Calculated properties

Compound, Symmetry, Method, "Difference between the largest and the smallest expansion along the cell's axes, from 300 K to 1200 K, in dynamics under a potential corrected by DFT [10⁻⁶/K]", Size of the mean linear thermal expansion from 300 to 1200 K [10⁻⁶/K]
Ni2Co(PO4)2, P21, PET-OMat corrected by r2SCAN+U, 3.9, 12.4
calcite-type VBO3, -, PET-OMat corrected by r2SCAN, 9.1, 9.0
Co2P5O16, P2/c, PET-OMat corrected by r2SCAN+U, 11.5, 10.7